Formula; Symmetry; Case; Method; Remark; Surface energy [J/m2]
PtNi₅Al₆ intermetallic; Cmmm; (010) slab, 12.3 Å film; HSE06; doubtful: it includes the strain energy of another functional's geometry; 1.73
Y₃Ag₂In intermetallic; P4/mmm; (101) slab, 10.3 Å film; HSE06; doubtful: it includes the strain energy of another functional's geometry; 1.22
MgVO3; Cmcm; (110) surface, 9.3 Å film; HSE06; -; 1.28
lanthanum zinc vanadium oxide (La₂ZnVO₆); R3̄; (112̄0) slab, 5.6 Å film; PBEsol+SOC; doubtful: it includes the strain energy of another functional's geometry; 0.81
TiWO5; Cm; (010) surface, 5.7 Å film; GGA-PBEsol; -; 0.68
VO; R-3m; (11-20) surface, 7.9 Å film; GGA-PBEsol; doubtful; 1.71
zirconium titanium nitride (Zr₂TiN); P6₃/mmc; (112̄0) slab, 7.9 Å film; r²SCAN; -; 2.01
Ag₄Al₃ intermetallic; Cm; (010) slab, 4.4 Å film; EAM (force field); -; 1.17
RbNaTlBi; R3m; (11-20) surface, 10.6 Å film; r²SCAN; -; 0.28
yttrium palladium germanide (Y₂PdGe); Amm2; (110) slab, 11.5 Å film; MACE-MPA-0 (machine-learned potential); -; 0.94
barium gold oxide (BaAuO₂); C2/m; (110) slab, 14.7 Å film; r2SCAN+D3(BJ)-ATM; doubtful: it includes the strain energy of another functional's geometry; 1.28
Zn6S5Se; C2; (100) surface, 17.2 Å film; r2SCAN+SOC; doubtful: it includes the strain energy of another functional's geometry; 0.54